First-principles data

gaseous NbF5(SMe2), name: (dimethyl sulfide)pentafluoroniobium by PBE0-D3(BJ)//ωB97X-D3(BJ) (remark: not checked against measurements) => vertical IP 10.28 eV, adiabatic ionization energy (cation is a weakly bound complex of fragments) 8.97 eV, vertical electron affinity (VEA) 0.74 eV, adiabatic EA 1.44 eV, VDE (anion) 2.07 eV
monoclinic HfO2 [P21/c], Ti–Mg defect pair (TiHf–MgHf), charge -1, spin 1/2, about C1 symmetry, nucleus: O with 1 Mg at 2.16 Å and 2 Hf at 2.17 to 2.23 Å, with the most spin by hybrid DFT (HSE06) (remark: this charge is never the stable one) => ¹⁷O principal hyperfine coupling constant (smallest in magnitude) 80.6 MHz, ¹⁷O A-tensor eigenvalue of intermediate magnitude 81.3 MHz, largest-magnitude principal value of the ¹⁷O hyperfine tensor -296 MHz, core-polarisation term of the isotropic ¹⁷O HFCC 107 MHz
AlN, Zr–S defect pair (ZrAl–SN), charge -1, spin 1/2, about C1 symmetry, nucleus: Al with 3 N at 1.85 to 1.87 Å and 1 S at 2.18 Å, 3.77 Å from the atom with the most spin by hybrid DFT (HSE06) (remark: the ground state is unsure) => ²⁷Al quadrupolar coupling constant 7.75 MHz, EFG asymmetry (Vxx − Vyy)/Vzz 0.39, spin-up minus spin-down electron count in the atom's Voronoi cell 0.013 electrons, local s-channel spin population (PAW-sphere projection) 0.002 electrons, integrated p spin density inside the atomic PAW sphere 0.004 electrons, integrated d spin density inside the atomic PAW sphere 0.001 electrons
amorphous In-Ga-Zn oxide (In:Ga:Zn = 1:4:1), O atom (bonded to 3 Ga; 2.90 Å from the defect) at an O vacancy holding one H (charge +1; as H on metal; the missing O was bonded to 1 In, 1 Ga and 1 Zn; nearest metals Ga at 2.1 Å, Zn at 2.1 Å, In at 2.7 Å, Ga at 2.7 Å and Zn at 3.1 Å) by DFT (r2SCAN) (remark: not checked against measurements; a learned potential made the glass; without the cell's charged background, about 0.2 eV higher per unit of positive charge; with the core hole its sign may differ) => initial-state contribution to the O 1s binding energy shift from the average over O atoms in the defect-free film 0.12 eV, initial-state chemical shift of the O 1s XPS binding energy from the same atom's defect-free value 0.25 eV